DFT results

| Compound | Space group | System | Method | net magnetic moment μ [μB/atom] |
|---|---|---|---|---|
| monoclinic GeMnSe4 | C2/m | - | HSE06 | 0.48 |
| rhombohedral NiMn2TiO6 | R3 | - | r2SCAN | 0.40 |
| Cu2MnHfS4 | I-42m | +2% biaxial strain in the (010) plane, other dimensions held | r2SCAN | 0.00 |
| cubic RhNi7 | Fm-3m | (001)-plane biaxial strain: -1.6% | r2SCAN | 0.75 |
| monoclinic Ag2Co8Ni | C2/m | in the unit cell of Rh2Co8Ni | PBEsol | 1.23 |
| tetragonal MnCo2Pd9 | P4/mmm | in the unit cell of MnCo2Ni9 | HSE03 | 0.96 |
| L10 NiPd | - | - | LDA | 0.53 |
| orthorhombic SmPtGe | Cmcm | - | HISS | 0.00 |